Simulation summary

Task: estimate the DD-PBE0 result for interstitial molecular O2 in amorphous InGaZnO4 quenched at 3 K/ps (at a site beside a void where it rests at charge 0 as a triplet O2 molecule, with O bonded to no metal, and O bonded to no metal) (remark: a learned potential made the glass; not checked against measurements, and a related check on crystals missed; one site in one model).
Answer: effective correlation energy U 0.26 eV